Calculated properties

compound & method & remark & result \\
\hline
AlInAs$_2$(100) (P$\bar{4}$m2) [zincblende (110)] covered by Co$_2$FeAl(110) (Fm$\bar{3}$m) & r2SCAN+rVV10 & - & shortest distance across 2.29 Å; interface dipole 0.21 eV \\
CdTe/Hg0.0625Zn0.0625Cd0.875Te on CdTe(001) & HSE06 + spin-orbit coupling & - & electron barrier from the first layer into the second -0.079 eV; hole barrier from the first layer into the second -0.050 eV; calculated first layer's gap 1.266 eV; calculated second layer's gap 1.137 eV \\
Au(111)/1L-h-BN junction & r2SCAN+rVV10 with HSE06 band edges & - & electron barrier 3.515 eV; hole barrier 2.106 eV \\
BeTe(110) (F$\bar{4}$3m)/AlInP$_2$(100) (P$\bar{4}$m2) [zincblende (110)] stack, coincidence cell 2 & r2SCAN+rVV10 with dielectric-dependent hybrid r2SCAN band edges & not checked against measurements & valence offset (film less substrate) 0.32 eV; conduction offset (film less substrate) 0.67 eV \\